{"compound": "orthorhombic NaCuGaS3", "space_group": "Imm2", "method": "PBE", "formation energy [eV per atom]": -0.29}
{"compound": "rhombohedral AuAg2CuIn", "space_group": "R3m", "method": "revTPSS", "remark": "doubtful: it includes the strain energy of another functional's geometry", "formation energy [eV per atom]": 0.08}
{"compound": "Cs2PbGeCl6", "space_group": "Fm-3m", "method": "WC", "remark": "doubtful: it includes the strain energy of another functional's geometry", "formation energy [eV per atom]": -1.47}
{"compound": "orthorhombic CoNi5Cu2Al8", "space_group": "Cmmm", "method": "PET-OMat-S (machine-learned potential)", "formation energy [eV per atom]": -0.54}
{"compound": "antiperovskite Sc3BIn", "method": "PBE", "formation energy [eV per atom]": -0.42}
{"compound": "Hf2TiMoSi4", "space_group": "Pmmm", "method": "PET-OMAD-S (machine-learned potential)", "formation energy [eV per atom]": -0.43}
{"compound": "orthorhombic PbSiCSn", "space_group": "Pmn21", "method": "r2SCAN", "remark": "doubtful: it includes the strain energy of another functional's geometry", "formation energy [eV per atom]": 0.26}
{"compound": "monoclinic TaVN2", "space_group": "Cm", "method": "r2SCAN", "formation energy [eV per atom]": -0.92}
{"compound": "tetragonal ordered InAs0.6Sb0.4", "space_group": "I-4m2", "method": "PBE", "remark": "doubtful: it includes the strain energy of another functional's geometry", "formation energy [eV per atom]": -0.16}
{"compound": "tetragonal HfNbSe4", "space_group": "P-4m2", "method": "PBEsol", "formation energy [eV per atom]": -0.70}
{"compound": "orthorhombic AgIn2Au", "space_group": "Cmmm", "method": "LDA", "formation energy [eV per atom]": 0.03}
{"compound": "trigonal Al3N2As", "space_group": "P3m1", "method": "LAK", "formation energy [eV per atom]": -0.78}
{"compound": "rhombohedral ordered K0.5Li0.5BiO3", "space_group": "R3", "method": "SevenNet-0+D3(BJ) (machine-learned potential)", "formation energy [eV per atom]": -1.22}
{"compound": "cubic CaH2", "space_group": "Fm-3m", "method": "PET-MAD-S 1.6 (machine-learned potential)", "formation energy [eV per atom]": -0.64, "measured": "CaH2 (Pnma): formation enthalpy = -189 kJ/mol (298.15 K)"}
{"compound": "rhombohedral Nb4VN5", "space_group": "R-3m", "method": "PET-OMat-S (machine-learned potential)", "formation energy [eV per atom]": -0.92}
{"compound": "tetragonal ordered Mg0.5Cd0.5GeO2", "space_group": "P4mm", "method": "rev-vdW-DF2", "formation energy [eV per atom]": -1.38}
{"compound": "InAl3P3As", "space_group": "Pmm2", "method": "PBE", "formation energy [eV per atom]": -0.49}
{"compound": "rhombohedral La2GaYO6", "space_group": "R-3", "method": "MACE-MPA-0 (machine-learned potential)", "formation energy [eV per atom]": -3.18}
{"compound": "orthorhombic WTe3O12", "space_group": "Pmm2", "method": "rVV10", "formation energy [eV per atom]": -1.03}
{"compound": "tetragonal NbCo2Ru", "space_group": "P4/mmm", "method": "SevenNet-0 (machine-learned potential)", "formation energy [eV per atom]": -0.11}
{"compound": "tetragonal Cd2SnZnO4", "space_group": "P4mm", "method": "MACE-MPA-0 (machine-learned potential)", "remark": "doubtful: it relaxed to a cell whose proportions differ from the given one's by over 8%", "formation energy [eV per atom]": -1.10}
{"compound": "orthorhombic NbWMo2S8", "space_group": "Pmm2", "method": "LDA", "remark": "doubtful: it includes the strain energy of another functional's geometry", "formation energy [eV per atom]": -1.11}
{"compound": "HfVSe2Te2", "system": "atomically thin sheet", "method": "PET-OMat-S (machine-learned potential)", "formation energy [eV per atom]": -0.77}
{"compound": "trigonal NbSiC2", "space_group": "P3m1", "method": "r2SCAN", "formation energy [eV per atom]": -0.09}
{"compound": "monoclinic Ta3Ag", "space_group": "P2/m", "method": "PET-OMAD-S (machine-learned potential)", "formation energy [eV per atom]": 0.23}
{"compound": "orthorhombic EuCoSn3", "space_group": "Cmmm", "method": "PBE+U", "formation energy [eV per atom]": -0.32}
{"compound": "tetragonal ordered AlAs0.5Sb0.5", "space_group": "P-4m2", "method": "PBE", "formation energy [eV per atom]": -0.32}
{"compound": "orthorhombic ZrRuSi2", "space_group": "Pmc21", "method": "r2SCAN", "remark": "doubtful: it includes the strain energy of another functional's geometry", "formation energy [eV per atom]": -0.55}
{"compound": "Fe3CoNi8", "space_group": "Pmmm", "method": "PBEsol", "formation energy [eV per atom]": -0.08}
{"compound": "trigonal TaMoN2", "space_group": "P-3m1", "method": "PET-OMAD-S (machine-learned potential)", "formation energy [eV per atom]": -0.86}
{"compound": "monoclinic Zr2MoHfSi4", "space_group": "Pm", "method": "PBE", "remark": "doubtful: it includes the strain energy of another functional's geometry", "formation energy [eV per atom]": -0.71}
{"compound": "orthorhombic HfNbO4", "space_group": "Pmmn", "method": "PW91", "formation energy [eV per atom]": -2.98}